Simulation summary

| formula | space group | method | total magnetic moment per atom [μ_B/atom] |
|---|---|---|---|
| Pd2CuRb3F9 | C2/m, no. 12 | r²SCAN+U | 0.00 |
| ZrSc2P | Cmcm, no. 63 | r2SCAN | 0.00 |